Computed values

Q: What does r²SCAN+rVV10//rev-vdW-DF2 give for HfI₂ on Si-terminated HfSi(210) (b < c < a setting) (remark: the same calculation in rev-vdW-DF2 missed its lab check)?
A: The formation energy (against Hf(s), HI(g) and H2(g)) is -4.40 eV.

Task: estimate the HISS result for substitutional N on the O site in amorphous In-Ga-O (In:Ga = 1:1) (O site originally coordinated by Ga (1.81 Å) and two In (2.05, 2.21 Å), EF at the CBM, referenced to ½N₂ and ½O₂) (remark: a learned potential made the glass; not checked against measurements, and a related check on crystals missed; a single hole may be bound too weakly; one site in one model).
Answer: formation energy (charge 0) 4.94 eV

Task: estimate the optB88-vdW//rev-vdW-DF2 result for Rh(CH2CHCHCH2)Cp adsorbed on Rh(211) precovered with 11.2 H per nm² (lateral cell area: 1.78 nm²) (remark: the same calculation in rev-vdW-DF2 missed its lab check on clean surfaces).
Answer: formation energy (against Rh(CH2CHCHCH2)Cp(g)) -2.67 eV

Task: estimate the HSE06 (relaxed in HSE06) result for O_i in amorphous InGaZnO₄ (peroxo site, q = 0 geometry: d(O–Ga) = 1.91 Å, d(O–In) = 2.13 Å, d(O′–In) = 2.19 and 2.33 Å, EF = EC, vs. ½O₂) (remark: a learned potential made the glass; not checked against measurements, and a related check on crystals missed; one site in one model; includes a lasting rearrangement of the glass).
Answer: formation energy (charge -2) -1.13 eV

Task: estimate the HISS result for substitutional F on the O site in amorphous Ga-Zn-O (Ga:Zn = 1:2) (EF = EC, relative to ½F₂ and ½O₂, O site with Zn neighbors at 1.90, 1.92, 1.95 and 2.04 Å in the pristine host) (remark: a learned potential made the glass; not checked against measurements; one site in one model).
Answer: formation energy (charge +1) -0.37 eV

Q: What does DD-PBE0 give for a-In-Ga-Zn-O (In:Ga:Zn = 3:2:1) containing an O_i defect (at a site where it rests at charge 0 as a peroxide ion, with O bonded to Ga at 1.93 Å, In at 2.28 Å, and O bonded to In at 2.25 Å, Fermi level at the conduction band minimum, against ½O2) (remark: a learned potential made the glass; not checked against measurements, and a related check on crystals missed; one site in one model)?
A: The formation energy (charge -2) is -1.55 eV.

Q: What does RPBE//rev-vdW-DF2 give for MoCp(CO)2 adsorbed on Mo(321) (remark: the same calculation in rev-vdW-DF2 missed its lab check)?
A: The formation energy (against Mo(s), CH4(g), H2O(g) and H2(g)) is 7.62 eV.

Task: estimate the r²SCAN result for interstitial C near the interface of SiO2 on 4H-SiC(1-100) (0.1 Å into the amorphous SiO2 from interface 1, bonded to 1 C + 1 O + 1 Si at charge +2, bonded to 1 C + 3 Si at charge -2, Fermi level at the VBM of 4H-SiC, against graphite) (remark: one site in one model; not checked against measurements).
Answer: formation energy (charge +2) 2.40 eV, formation energy (charge +1) 2.78 eV, formation energy (charge -1) 5.73 eV and formation energy (charge -2) 8.73 eV